Calculated properties

HfN₂Sn₂Zr₃ in P3m1, No. 156 | r2SCAN | ħω_p (intraband, unscreened) 5.42 eV | smallest eigenvalue of the unscreened plasma frequency tensor 3.35 eV | lowest-energy plasmon 15.49 eV | solar absorptivity of the opaque material 39 % | T_lum (film thickness 10 nm) 22 % | spectral width of the hyperbolic regime 0.00 eV
La4BiTe3 in I4/mmm | r2SCAN+rVV10 | ħω_p (intraband, unscreened) 4.21 eV | smallest eigenvalue of the unscreened plasma frequency tensor 3.87 eV | lowest-energy plasmon 10.53 eV | solar absorptivity of the opaque material 59 % | T_lum (film thickness 10 nm) 61 % | spectral width of the hyperbolic regime 0.00 eV
Ga₁₂RhSc₄ in Im-3m, No. 229 | r2SCAN | ħω_p (intraband, unscreened) 4.00 eV | lowest-energy plasmon 14.73 eV | quasi-static Q_LSPR (−ε1/ε2) at 633 nm 0.12 | solar absorptivity of the opaque material 36 % | T_lum (film thickness 10 nm) 21 % | average interband ε₂ between 800 and 2500 nm 56
Ta₂WZn in P4/mmm, No. 123 | r2SCAN | ħω_p (intraband, unscreened) 3.26 eV | lowest-energy plasmon 21.71 eV | solar absorptivity of the opaque material 43 % | T_lum (film thickness 10 nm) 18 % | spectral width of the hyperbolic regime 0.00 eV | average interband ε₂ between 800 and 2500 nm 35
La₂MgS₃ in P-3m1, No. 164 | r2SCAN | ħω_p (intraband, unscreened) 3.19 eV | smallest eigenvalue of the unscreened plasma frequency tensor 0.66 eV | lowest-energy plasmon 2.07 eV | width of the transparent region above the plasmon frequency 0.00 eV | quasi-static Q_LSPR (−ε1/ε2) at 633 nm 0.83 | solar absorptivity of the opaque material 53 %
Eu₅In₂Sb₆ in Pbam, No. 55 | r2SCAN+rVV10 | ħω_p (intraband, unscreened) 0.84 eV | smallest eigenvalue of the unscreened plasma frequency tensor 0.49 eV | lowest-energy plasmon 12.86 eV | solar absorptivity of the opaque material 62 % | T_lum (film thickness 10 nm) 35 % | spectral width of the hyperbolic regime 0.00 eV
Ag₄Br₇Rb in Immm, No. 71 | r2SCAN+rVV10 | ħω_p (intraband, unscreened) 2.48 eV | smallest eigenvalue of the unscreened plasma frequency tensor 0.37 eV | lowest-energy plasmon 1.90 eV | width of the transparent region above the plasmon frequency 2.19 eV | solar absorptivity of the opaque material 61 % | T_lum (film thickness 10 nm) 96 %
Au₂Zn₂Zr in Cmcm, No. 63 | r2SCAN | ħω_p (intraband, unscreened) 4.39 eV | smallest eigenvalue of the unscreened plasma frequency tensor 3.27 eV | lowest-energy plasmon 12.67 eV | solar absorptivity of the opaque material 42 % | T_lum (film thickness 10 nm) 24 % | spectral width of the hyperbolic regime 0.00 eV
Ga₂MnTa₆ in P-62m, No. 189 | r2SCAN | ħω_p (intraband, unscreened) 3.88 eV | smallest eigenvalue of the unscreened plasma frequency tensor 2.27 eV | lowest-energy plasmon 20.68 eV | solar absorptivity of the opaque material 43 % | T_lum (film thickness 10 nm) 18 % | spectral width of the hyperbolic regime 0.00 eV
Mo₈Ta₂W in C2/m, No. 12 | r2SCAN | ħω_p (intraband, unscreened) 6.73 eV | smallest eigenvalue of the unscreened plasma frequency tensor 6.46 eV | lowest-energy plasmon 10.93 eV | quasi-static Q_LSPR (−ε1/ε2) at 633 nm 0.03 | solar absorptivity of the opaque material 34 % | T_lum (film thickness 10 nm) 15 %
La₂NSnY in P4/mmm, No. 123 | r2SCAN+rVV10 | ħω_p (intraband, unscreened) 4.08 eV | smallest eigenvalue of the unscreened plasma frequency tensor 4.02 eV | lowest-energy plasmon 11.65 eV | solar absorptivity of the opaque material 51 % | T_lum (film thickness 10 nm) 37 % | spectral width of the hyperbolic regime 0.00 eV
Ag₆ClLuO₈ in Fm-3m, No. 225 | r2SCAN | ħω_p (intraband, unscreened) 2.16 eV | solar absorptivity of the opaque material 70 % | T_lum (film thickness 10 nm) 55 % | average interband ε₂ between 800 and 2500 nm 4.6
B₂CoFe₂ in P4/mbm, No. 127 | r2SCAN | ħω_p (intraband, unscreened) 4.62 eV | smallest eigenvalue of the unscreened plasma frequency tensor 4.14 eV | solar absorptivity of the opaque material 42 % | T_lum (film thickness 10 nm) 23 % | average interband ε₂ between 800 and 2500 nm 35
MnSn in P6/mmm, No. 191 | r2SCAN | ħω_p (intraband, unscreened) 2.49 eV | lowest-energy plasmon 15.20 eV | quasi-static Q_LSPR (−ε1/ε2) at 633 nm 0.04 | solar absorptivity of the opaque material 42 % | T_lum (film thickness 10 nm) 24 % | average interband ε₂ between 800 and 2500 nm 41
Ag₉Ga₂Zn in P4/mmm, No. 123 | r2SCAN | ħω_p (intraband, unscreened) 7.50 eV | smallest eigenvalue of the unscreened plasma frequency tensor 7.09 eV | quasi-static Q_LSPR (−ε1/ε2) at 633 nm 3.0 | solar absorptivity of the opaque material 14 % | T_lum (film thickness 10 nm) 40 % | spectral width of the hyperbolic regime 0.00 eV
Ir₄Sn₄Y₃ in Immm, No. 71 | r2SCAN | ħω_p (intraband, unscreened) 3.27 eV | smallest eigenvalue of the unscreened plasma frequency tensor 2.27 eV | lowest-energy plasmon 14.82 eV | solar absorptivity of the opaque material 47 % | T_lum (film thickness 10 nm) 33 % | spectral width of the hyperbolic regime 0.00 eV
Pd₉Sb₂Sr in I4₁/amd, No. 141 | r2SCAN | ħω_p (intraband, unscreened) 3.36 eV | smallest eigenvalue of the unscreened plasma frequency tensor 2.69 eV | quasi-static Q_LSPR (−ε1/ε2) at 633 nm 0.31 | solar absorptivity of the opaque material 36 % | T_lum (film thickness 10 nm) 24 % | spectral width of the hyperbolic regime 0.00 eV
Zr4Mn7Ge6 in Im-3m | r2SCAN | ħω_p (intraband, unscreened) 2.34 eV | lowest-energy plasmon 17.90 eV | solar absorptivity of the opaque material 45 % | T_lum (film thickness 10 nm) 28 % | average interband ε₂ between 800 and 2500 nm 38
Ga₃SeTe₄Y₈ in R-3m, No. 166 | r2SCAN+rVV10 | ħω_p (intraband, unscreened) 1.99 eV | smallest eigenvalue of the unscreened plasma frequency tensor 1.80 eV | lowest-energy plasmon 15.21 eV | solar absorptivity of the opaque material 58 % | T_lum (film thickness 10 nm) 47 % | spectral width of the hyperbolic regime 0.00 eV
Sc3Ti2TaN6 in C2/m | r2SCAN | ħω_p (intraband, unscreened) 5.72 eV | smallest eigenvalue of the unscreened plasma frequency tensor 5.31 eV | lowest-energy plasmon 13.96 eV | quasi-static Q_LSPR (−ε1/ε2) at 633 nm 1.6 | solar absorptivity of the opaque material 35 % | T_lum (film thickness 10 nm) 70 %
Ge₂IrMg₃Sc₃ in P-62m, No. 189 | r2SCAN | ħω_p (intraband, unscreened) 2.76 eV | smallest eigenvalue of the unscreened plasma frequency tensor 2.51 eV | lowest-energy plasmon 15.08 eV | solar absorptivity of the opaque material 49 % | T_lum (film thickness 10 nm) 30 % | spectral width of the hyperbolic regime 0.00 eV
Ir₇Sc₃Si₄ in C2/m, No. 12 | r2SCAN | ħω_p (intraband, unscreened) 2.63 eV | smallest eigenvalue of the unscreened plasma frequency tensor 1.64 eV | lowest-energy plasmon 21.71 eV | solar absorptivity of the opaque material 45 % | T_lum (film thickness 10 nm) 22 % | spectral width of the hyperbolic regime 0.00 eV
CMgMnRh₂ in P4/mmm, No. 123 | r2SCAN | ħω_p (intraband, unscreened) 3.57 eV | smallest eigenvalue of the unscreened plasma frequency tensor 2.25 eV | lowest-energy plasmon 10.45 eV | solar absorptivity of the opaque material 46 % | T_lum (film thickness 10 nm) 22 % | spectral width of the hyperbolic regime 0.00 eV
CaMoNiP2 in I-4m2 | r2SCAN | ħω_p (intraband, unscreened) 3.31 eV | smallest eigenvalue of the unscreened plasma frequency tensor 2.99 eV | lowest-energy plasmon 18.45 eV | solar absorptivity of the opaque material 53 % | T_lum (film thickness 10 nm) 27 % | spectral width of the hyperbolic regime 0.00 eV
Nb₂TaW in P4/mmm, No. 123 | r2SCAN | ħω_p (intraband, unscreened) 8.35 eV | smallest eigenvalue of the unscreened plasma frequency tensor 8.26 eV | lowest-energy plasmon 14.17 eV | quasi-static Q_LSPR (−ε1/ε2) at 633 nm 0.02 | solar absorptivity of the opaque material 33 % | T_lum (film thickness 10 nm) 21 %
HfPd₄Pt₄ in I4/mmm, No. 139 | r2SCAN | ħω_p (intraband, unscreened) 5.25 eV | smallest eigenvalue of the unscreened plasma frequency tensor 4.81 eV | lowest-energy plasmon 22.15 eV | quasi-static Q_LSPR (−ε1/ε2) at 633 nm 0.27 | solar absorptivity of the opaque material 34 % | T_lum (film thickness 10 nm) 21 %
Ag₃Ca₂Rh in R-3m, No. 166 | r2SCAN | ħω_p (intraband, unscreened) 4.47 eV | smallest eigenvalue of the unscreened plasma frequency tensor 4.41 eV | lowest-energy plasmon 8.87 eV | quasi-static Q_LSPR (−ε1/ε2) at 633 nm 0.30 | solar absorptivity of the opaque material 36 % | T_lum (film thickness 10 nm) 23 %
CuRh₂Ta in Fm-3m, No. 225 | r2SCAN | ħω_p (intraband, unscreened) 3.57 eV | lowest-energy plasmon 14.35 eV | solar absorptivity of the opaque material 43 % | T_lum (film thickness 10 nm) 23 % | average interband ε₂ between 800 and 2500 nm 43
Al₂Pt₉Sb in P4/mmm, No. 123 | r2SCAN | ħω_p (intraband, unscreened) 2.40 eV | smallest eigenvalue of the unscreened plasma frequency tensor 2.02 eV | lowest-energy plasmon 18.53 eV | solar absorptivity of the opaque material 41 % | T_lum (film thickness 10 nm) 10 % | spectral width of the hyperbolic regime 0.00 eV
CTe₄Y₅ in I4, No. 79 | r2SCAN+rVV10 | ħω_p (intraband, unscreened) 3.35 eV | smallest eigenvalue of the unscreened plasma frequency tensor 3.02 eV | lowest-energy plasmon 15.53 eV | solar absorptivity of the opaque material 65 % | T_lum (film thickness 10 nm) 66 % | spectral width of the hyperbolic regime 0.00 eV
Ga₅MgRh₂ in Immm, No. 71 | r2SCAN | ħω_p (intraband, unscreened) 4.44 eV | smallest eigenvalue of the unscreened plasma frequency tensor 4.05 eV | lowest-energy plasmon 15.13 eV | quasi-static Q_LSPR (−ε1/ε2) at 633 nm 0.17 | solar absorptivity of the opaque material 40 % | T_lum (film thickness 10 nm) 24 %
Ge₂NiPt₃ in Ibam, No. 72 | r2SCAN | ħω_p (intraband, unscreened) 3.01 eV | smallest eigenvalue of the unscreened plasma frequency tensor 2.59 eV | lowest-energy plasmon 16.80 eV | quasi-static Q_LSPR (−ε1/ε2) at 633 nm 0.03 | solar absorptivity of the opaque material 43 % | T_lum (film thickness 10 nm) 26 %